Calculated properties

crystal & space group & case & functional & calculated band-gap energy [eV] \\
\hline
In4TeSe2S & - & 2D form & HSE06@PBE & 1.99 \\
InGaPAs & P3m1, No. 156 & +1% biaxial strain parallel to (11-20), zero out-of-plane strain & WC & 0.17 \\